DFT results

With BEEF-vdW, we obtain for Cl₆NiRa [R3̄m] an elastic constant C33 of 59.16 GPa, an elastic constant C44 of 7.91 GPa, a Poisson's ratio (Hill average) of 0.332, a longitudinal speed of sound in a polycrystal of 2.589 km/s, a transverse speed of sound in a polycrystal of 1.298 km/s and an elastic Debye temperature of 143.8 K.
Calculations on Cl₆Mg₂Pb [P3̄1m] with DFT-PBEsol yield an elastic constant C33 of 45.84 GPa, an elastic constant C44 of 19.93 GPa, a Poisson's ratio (Hill average) of 0.323, a longitudinal speed of sound in a polycrystal of 4.091 km/s, a transverse speed of sound in a polycrystal of 2.093 km/s and an elastic Debye temperature of 239.8 K.
With DFT-PBEsol, we obtain for Mg2In2O5 [P63/mmc] an elastic constant C33 of 203.3 GPa, an elastic constant C44 of 44.66 GPa, a Poisson's ratio (Hill average) of 0.354, a longitudinal speed of sound in a polycrystal of 6.197 km/s, a transverse speed of sound in a polycrystal of 2.944 km/s and an elastic Debye temperature of 419.7 K.
With DFT-PBEsol, we obtain for Mo6SnGa [P4/mmm] an elastic constant C33 of 268.5 GPa, an elastic constant C44 of 116.3 GPa, a Poisson's ratio (Hill average) of 0.408, a longitudinal speed of sound in a polycrystal of 5.390 km/s, a transverse speed of sound in a polycrystal of 2.125 km/s and an elastic Debye temperature of 286.7 K.
With AM05, we obtain for CsLi2I3 [P-4m2] an elastic constant C33 of 17.43 GPa, an elastic constant C44 of 6.27 GPa, a Poisson's ratio (Hill average) of 0.300, a longitudinal speed of sound in a polycrystal of 2.278 km/s, a transverse speed of sound in a polycrystal of 1.217 km/s and an elastic Debye temperature of 119.3 K.
With DFT-PBEsol, we obtain for Ba5Ga6 [P-6m2] an elastic constant C33 of 62.19 GPa, an elastic constant C44 of 14.85 GPa, a Poisson's ratio (Hill average) of 0.244, a longitudinal speed of sound in a polycrystal of 3.170 km/s, a transverse speed of sound in a polycrystal of 1.844 km/s and an elastic Debye temperature of 197.8 K.
With DFT (r2SCAN), we obtain for Bi₂OSr₅Te [P4/mmm] (using the Sr₅Bi₂OSe cell parameters) an elastic constant C33 of 91.99 GPa, an elastic constant C44 of 18.98 GPa, a Poisson's ratio (Hill average) of 0.255, a longitudinal speed of sound in a polycrystal of 3.779 km/s, a transverse speed of sound in a polycrystal of 2.169 km/s and an elastic Debye temperature of 225.3 K.
With DFT (r2SCAN), we obtain for Co₃Ti₂Zn [R3̄m] an elastic constant C33 of 333.8 GPa, an elastic constant C44 of 75.97 GPa, a Poisson's ratio (Hill average) of 0.303, a longitudinal speed of sound in a polycrystal of 6.570 km/s, a transverse speed of sound in a polycrystal of 3.496 km/s and an elastic Debye temperature of 501.0 K.